GaAlSb2 (P-4m2); at 0 K, r²SCAN; largest clamped Pockels coefficient r: 4.11 pm/V; clamped n³r in the best direction: 182.2 pm/V; largest clamped n³r over the permittivity along the field: 13.18 pm/V
K3Nb3O6(BO3)2 (P31m); at 0 K, r²SCAN; largest clamped Pockels coefficient r: 35.79 pm/V; largest clamped n³r over the permittivity along the field: 14.50 pm/V; clamped n³r in the best direction: 288.1 pm/V
MgCdZn2Te4 (I-42m); at 0 K, r²SCAN+rVV10; largest clamped Pockels coefficient r: 4.15 pm/V; clamped n³r in the best direction: 75.3 pm/V; largest clamped n³r over the permittivity along the field: 7.87 pm/V
Li4GaSbO6 (C2); at 0 K, r²SCAN; largest clamped Pockels coefficient r: 0.29 pm/V; largest clamped n³r over the permittivity along the field: 0.11 pm/V; clamped n³r in the best direction: 1.7 pm/V
AuAsS (Pca21); at 0 K, r²SCAN+rVV10; largest clamped Pockels coefficient r: 2.95 pm/V; largest clamped n³r: 219.3 pm/V; clamped n³r over the permittivity along the field in the best direction: 10.65 pm/V
La3AgSiS7 (P63); at 0 K, r²SCAN; largest clamped Pockels coefficient r: 0.82 pm/V; largest clamped n³r over the permittivity along the field: 0.86 pm/V; clamped n³r in the best direction: 13.4 pm/V
Na5Nd4Ge4O16F (I-4); at 0 K, r²SCAN+rVV10; largest clamped Pockels coefficient r: 0.58 pm/V; clamped n³r in the best direction: 3.26 pm/V; clamped n³r over the permittivity along the field in the best direction: 0.23 pm/V
CuInSiTe4 (I-4); at 0 K, r²SCAN+rVV10; largest clamped Pockels coefficient r: 6.28 pm/V; largest clamped n³r: 191.6 pm/V; clamped n³r over the permittivity along the field in the best direction: 16.26 pm/V
CuMg2InS4 (I-42m); at 0 K, r²SCAN; largest clamped Pockels coefficient r: 1.36 pm/V; largest clamped n³r over the permittivity along the field: 2.25 pm/V; clamped n³r in the best direction: 18.0 pm/V
Cd2SnSiP4 (I-4); at 0 K, r²SCAN+rVV10; largest clamped Pockels coefficient r: 4.26 pm/V; largest clamped n³r: 135.4 pm/V; clamped n³r over the permittivity along the field in the best direction: 10.63 pm/V
Al2CS (I-42d); at 0 K, r²SCAN+rVV10; largest clamped Pockels coefficient r: 0.82 pm/V; largest clamped n³r: 12.2 pm/V; clamped n³r over the permittivity along the field in the best direction: 1.27 pm/V
Ta2O2(Se2O5)(SeO3)2 (Pc); at 0 K, r²SCAN; largest clamped Pockels coefficient r: 43.39 pm/V; largest clamped n³r over the permittivity along the field: 6.21 pm/V; clamped n³r in the best direction: 391.9 pm/V
LiBa3Ti5Ta3O21 (Cmc21); at 0 K, LDA; largest clamped Pockels coefficient r: 2.55 pm/V; largest clamped n³r: 33.6 pm/V; largest clamped n³r over the permittivity along the field: 0.82 pm/V
β-silver vanadium trioxide (Cm); at 0 K, r²SCAN+rVV10; largest clamped Pockels coefficient r: 1.75 pm/V; clamped n³r in the best direction: 25.2 pm/V; largest clamped n³r over the permittivity along the field: 1.61 pm/V
Sc3BO6 (Cmc21); at 0 K, r²SCAN; largest clamped Pockels coefficient r: 2.12 pm/V; largest clamped n³r over the permittivity along the field: 1.07 pm/V; clamped n³r in the best direction: 17.8 pm/V
Nb2Te4O13 (Pc); at 0 K, r²SCAN; largest clamped Pockels coefficient r: 3.49 pm/V; largest clamped n³r over the permittivity along the field: 1.67 pm/V; clamped n³r in the best direction: 35.5 pm/V